Simulation summary

At the rev-vdW-DF2 level, BuSH adsorbed on Ru(0001), with a quarter layer of O in hcp hollows (2×2) (0.99 intact molecules per nm²) shows a shortest S(adsorbate)-Ru(surface) bond length of 2.41 angstrom. According to r²SCAN+rVV10, BuSH adsorbed on bare RuO2(110) (0.85 intact molecules per nm²) (remark: the slab's magnetism is unchecked; the slab's magnetism is probably much exaggerated; at best metastable, as a reacted form is lower in r2SCAN+rVV10) has a shortest S(adsorbate)-Ru(surface) bond length of 2.44 angstrom, a shortest H(adsorbate)-Ru(surface) bond length of 2.00 angstrom, a length of the shortest S-H···O H-bond, measured from the adsorbate H atom to the acceptor of 2.12 angstrom, a largest Δd(C-H) on adsorption of 0.019 angstrom, a largest Δd(S-H) on adsorption of 0.015 angstrom and a largest Δd(S-C) on adsorption of 0.012 angstrom.